| crystal | case | functional | remark | binding energy relative to 2 separated H interstitials 6.9 Å deep in amorphous InGaZn4O7 (positive for binding), with the Fermi level at the a-InGaZn4O7 VBM [eV] | binding energy (positive if bound) relative to 2 separate atoms of interstitial H 6.9 Å into the amorphous InGaZn4O7, Fermi level at mid-gap of amorphous InGaZn4O7 [eV] | E_B (bound if positive) relative to 2 separate interstitial H atoms at 6.9 Å in a-InGaZn4O7, for E_F = E_CBM(a-InGaZn4O7) [eV] |
|---|---|---|---|---|---|---|
| Zn vacancy with added 2 H near the interface of amorphous Al2O3 on amorphous InGaZn4O7 | a-InGaZn4O7 side of interface 1, d = 2.4 Å | HSE06 | one site in one model; includes a wider rearrangement of the stack; not checked against measurements | -0.10 | 0.91 | 0.91 |